DFT results

Calculations on a dilute Cu impurity in Hf5CN4 in I4/m with r2SCAN meta-GGA yield a dissolution energy of copper of 1.35 eV, an enthalpy of dissolution per Cu atom at saturation of 1.35 eV, a volume change per Cu solute atom of -0.4 Å^3 and a solution enthalpy difference (at saturation minus from the element) of 0.00 eV.
With r²SCANh, we obtain for K4CuCl5 in C2/m a formation energy of -1.9 eV per atom.
Calculations on Li3Hf9Ni3Pd5PtAl3Sn6 in Cm with r2SCAN meta-GGA yield a mass density of 10.10 g/cm3, a decomposition energy ΔEd (compound minus competing phases) of 26 meV per atom and an atomization energy per atom of 5.12 eV per atom.
With r2SCAN meta-GGA, we obtain for a neutral oxygen monovacancy in CsBa7Ir12O36(O2) in R3 (O-rich) a defect formation enthalpy ΔHf of 0.1 eV.
With r²SCANh, we obtain for Sr7CuSn8O24 in P4mm (remark: the magnetic order is undecided) a magnetization M of 0.0 μ_B/atom.
Calculations on Cd11Zn12BO23N in R3 with B3LYP yield a magnetization M of 0.0 μ_B/atom.
With r²SCAN+rVV10, we obtain for Sc2Ge3Te in Cmcm a magnetization M of 0.0 μ_B/atom.
Calculations on Ni6GeAsP in P-62c with r2SCAN meta-GGA yield a volume per atom of 12 A^3/atom.
Calculations on BiMgSbO6 in P42nm with HSE06 hybrid DFT yield a theoretical smallest direct gap of 1.79 eV and a theoretical band-gap energy (incl. SOC) of 1.83 eV.
With r2SCAN meta-GGA, we obtain for the (02-1) surface of RbTiO3 in P-1 a γ_surf of 0.4 J/m2.
Calculations on W4Pd2C3 in P6_3/mmc with r2SCAN meta-GGA yield a magnetization M of 0.0 μ_B/atom.
With r2SCAN meta-GGA, we obtain for double perovskite NaLa2OsO6 a magnetization M of 0.0 μ_B/atom.
Calculations on Rh11PdIn20Ga4Te4 in Amm2 with r2SCAN meta-GGA yield a magnetization M of 0.0 μ_B/atom.
With r²SCAN+U, we obtain for NaCrV4O12 in P-1 a formation energy of -2.3 eV per atom.
With r2SCAN meta-GGA, we obtain for Zr23Sn8RuO64 in P-42m a volume per atom of 11 A^3/atom.
With r2SCAN meta-GGA, we obtain for ScHf6TiN10 in Cm a volume per atom of 12 A^3/atom.
With derived from HSE06, and from the study of doping limits (r²SCAN+rVV10, against HSE06's band edges), we obtain for Li2ZnSiTeSe3 in Pmn2_1 a doping-limit window width of 0.59 eV.
With r²SCAN+rVV10, we obtain for NaTaSe2 in P-6m2 a volume per atom of 20 A^3/atom.
With r2SCAN meta-GGA, we obtain for a (211)-oriented SrSiAs2 surface in I-42d a γ_surf of 0.7 J/m2.
With r2SCAN meta-GGA, we obtain for Ba6Mg2MnHfMo2O18 in Immm a shear modulus of elasticity of 89 GPa and an E of 220 GPa.
Calculations on BaNiP2O7 in P2_1/c with r²SCAN+U (remark: the magnetic order is undecided) yield a magnetization M of 0.0 μ_B/atom.
Calculations on MgTiPt2Sb2 in I-42d with r²SCAN+rVV10 yield a shear modulus of elasticity of 57 GPa and an E of 150 GPa.
With r2SCAN meta-GGA, we obtain for Ba4SrH4(CN2)3 in Pba2 a shear modulus of elasticity of 24 GPa and an E of 61 GPa.
Calculations on a (130)-oriented Tl2WO6 surface in Pbcn with r2SCAN meta-GGA yield a γ_surf of 0.8 J/m2.